DFT results

HSE06 with spin-orbit coupling where it matters, at 300 K gives BaErCuS3 [Cmcm] (remark: without spin-orbit coupling) a m*_DOS,h (HSE06) of 0.87 m₀.
r2SCAN gives NaCeMo2O8 [I-4] a volume of 14 A^3/atom.